Computed values

ScMg2Ga intermetallic (P4/mmm, No. 123) was studied in r2SCAN, where its average interband ε₂ between 800 and 2500 nm equals 24.
Pd6PtCu5 intermetallic (P2/m, No. 10) was studied in r2SCAN, where its average interband ε₂ between 800 and 2500 nm equals 51.
Within r2SCAN, CoPdPt intermetallic (Cmcm, No. 63) is found to have an average interband ε₂ between 800 and 2500 nm of 58.
HfNiRh2 (P4/mmm) was studied in r2SCAN, where its average interband ε₂ between 800 and 2500 nm equals 32.
CaY2Ga9 (P4/mmm) was studied in r2SCAN, where its average interband ε₂ between 800 and 2500 nm equals 41.
Mg4HfPt15 intermetallic (P4/mmm, No. 123) was studied in r2SCAN, where its average interband ε₂ between 800 and 2500 nm equals 40.
Pr3Pt2 intermetallic (R-3, No. 148) was studied in r2SCAN, where its average interband ε₂ between 800 and 2500 nm equals 44.
Within r2SCAN, BaMg2RhIn intermetallic (P4/mmm, No. 123) is found to have an average interband ε₂ between 800 and 2500 nm of 9.1.
Rh3Ir2Zn intermetallic (P4/mmm, No. 123) was studied in r2SCAN, where its average interband ε₂ between 800 and 2500 nm equals 79.
CrFe intermetallic (P4/nmm, No. 129) was studied in r2SCAN, where its average interband ε₂ between 800 and 2500 nm equals 26.
Within r2SCAN, Ti5Rh6Cu intermetallic (Immm, No. 71) is found to have an average interband ε₂ between 800 and 2500 nm of 33.
YPt2Ge (Cmcm) was studied in r2SCAN, where its average interband ε₂ between 800 and 2500 nm equals 20.
ZrAgInSn intermetallic (Pmmm, No. 47) was studied in r2SCAN, where its average interband ε₂ between 800 and 2500 nm equals 20.
Within r2SCAN, Pu5Os3 intermetallic (I4/mcm, No. 140) is found to have an average interband ε₂ between 800 and 2500 nm of 59.
gadolinium chromium silicide (GdCr2Si2) (I4/mmm, No. 139) was studied in r2SCAN, where its average interband ε₂ between 800 and 2500 nm equals 18.
Within r2SCAN+rVV10, Si2Te3 (P-31m) is found to have an average interband ε₂ between 800 and 2500 nm of 4.6.
WMo4Cr intermetallic (P4/mmm, No. 123) was studied in r2SCAN, where its average interband ε₂ between 800 and 2500 nm equals 50.
Within r2SCAN, lanthanum silver tin germanide (La3Ag4Sn2Ge2) (Immm, No. 71) is found to have an average interband ε₂ between 800 and 2500 nm of 19.
YScAg2Sn2 (P3m1) was studied in r2SCAN, where its average interband ε₂ between 800 and 2500 nm equals 15.
Within r2SCAN, Pd3PtCu2 intermetallic (Cmmm, No. 65) is found to have an average interband ε₂ between 800 and 2500 nm of 56.
Within r2SCAN, actinium gold aluminum germanide (Ac2Au3Al4Ge) (P-4m2, No. 115) is found to have an average interband ε₂ between 800 and 2500 nm of 36.
La2Mg4RhIr (Amm2) was studied in r2SCAN, where its average interband ε₂ between 800 and 2500 nm equals 31.
Within r2SCAN, lanthanum germanide (La3Ge5) (P-62c, No. 190) is found to have an average interband ε₂ between 800 and 2500 nm of 28.
Ti2RuZn (P4/mmm) was studied in r2SCAN, where its average interband ε₂ between 800 and 2500 nm equals 31.
titanium platinum silicide (Ti2PtSi2) (C2/m, No. 12) was studied in r2SCAN, where its average interband ε₂ between 800 and 2500 nm equals 38.
Within r2SCAN, V4Mn3Ga intermetallic (Pmmm, No. 47) is found to have an average interband ε₂ between 800 and 2500 nm of 31.
Within r2SCAN, Sc3CoSn (P63/mmc) is found to have an average interband ε₂ between 800 and 2500 nm of 27.
BaAgAuBi2 intermetallic (P21/m, No. 11) was studied in r2SCAN+rVV10, where its average interband ε₂ between 800 and 2500 nm equals 22.
FeB2 (iron diboride) (P63/mmc, No. 194) was studied in r2SCAN, where its average interband ε₂ between 800 and 2500 nm equals 24.
indium tantalum niobium sulfide (In2TaNb2S6) (R32, No. 155) was studied in r2SCAN+rVV10, where its average interband ε₂ between 800 and 2500 nm equals 3.5.
Within r2SCAN, Zr8In2C3N3 (P-3m1, No. 164) is found to have an average interband ε₂ between 800 and 2500 nm of 35.
Within r2SCAN, SrYCuSi3 (Fmmm) is found to have an average interband ε₂ between 800 and 2500 nm of 13.